| Crystal | Space group | Method | Result |
|---|---|---|---|
| CrRbCl3 | C2/c | r2SCAN+rVV10 | average volume per atom 25.7 Å3/atom |
| AgP4Br | P21 | r2SCAN meta-GGA | average volume per atom 23.0 Å3/atom |
| SbPCl10 | P4/n | r2SCAN+D4 | net spin moment 0.00 μB/atom |
| ThMn2PbO6 | Pmc21 | PBE+U | mass density 8.36 g/cm³; density of states at the Fermi energy 0.14 per eV per atom |
| Fe2Tl7O2Cl8 | Immm | r2SCAN meta-GGA | net spin moment 0.00 μB/atom |
| FeMnCsAs2 | P42/mmc | r2SCAN meta-GGA | average volume per atom 25.6 Å3/atom |
| SnGaCuS4 | Imma | HSE06 hybrid DFT | calculated Eg (direct) 1.61 eV |
| YLuTl2Te4 | I-42m | HSEsol | average volume per atom 33.2 Å3/atom |